- Li3Cd3Ga2Nb4O8 (space group P-3m1): r2SCAN formation energy -1.96 eV per atom
- Ti2TaP6TeO24 (space group R3): r2SCANh formation energy -2.52 eV per atom